Computed values

crystal  space group  theory  average distance from the W site to its 10 nearest neighbors [angstrom]
monoclinic Ge4VW  C2/m, no. 12  r2SCAN meta-GGA  2.710